DFT results

r²SCAN on HSE06 geometries run on zinc-blende BN, point defect Mn_B, charge -1, spin 5/2, about Td symmetry, nucleus: B with 4 N at 1.50 to 1.59 Å, 2.6 Å from the atom with the most spin, mean of 12 alike finished: quadrupole coupling eQVzz/h of ¹¹B = -0.58 MHz, net spin on the atom (in its Voronoi cell) = 0.020 electrons